Simulation summary

Zr2Nb3W [R-3m]
functional: r2SCAN meta-GGA
mean Zr Bader volume: 16.4 Å3
mean Nb Bader volume: 20.0 Å3
mean W Bader volume: 25.3 Å3

RaGdCuSe3 [Cmcm]
functional: r2SCAN+rVV10
mean Ra Bader volume: 30.3 Å3
mean Gd Bader volume: 17.0 Å3
mean Cu Bader volume: 14.8 Å3
mean Se Bader volume: 32.7 Å3

Ag2Sb [C2/m]
functional: r2SCAN meta-GGA
mean Ag Bader volume: 18.4 Å3
mean Sb Bader volume: 25.1 Å3

MgZr3Ti [C2/m]
functional: r2SCAN meta-GGA
mean Mg Bader volume: 8.9 Å3
mean Zr Bader volume: 27.9 Å3
mean Ti Bader volume: 16.9 Å3

TlMgF5 [C2/c]
functional: r2SCAN meta-GGA
mean Tl Bader volume: 14.5 Å3
mean Mg Bader volume: 4.5 Å3
mean F Bader volume: 15.5 Å3

Ag2Cd(CO3)2 [R-3]
functional: r2SCAN meta-GGA
mean Ag Bader volume: 17.8 Å3
mean Cd Bader volume: 14.1 Å3
mean C Bader volume: 3.2 Å3
mean O Bader volume: 13.0 Å3

Ti4CrRh3 [P4/mmm]
functional: r2SCAN meta-GGA
mean Ti Bader volume: 9.9 Å3
mean Cr Bader volume: 16.4 Å3
mean Rh Bader volume: 20.0 Å3

KLa2TaO6 [C2/m]
functional: r2SCAN meta-GGA
mean K Bader volume: 18.2 Å3
mean La Bader volume: 18.6 Å3
mean Ta Bader volume: 10.7 Å3
mean O Bader volume: 15.3 Å3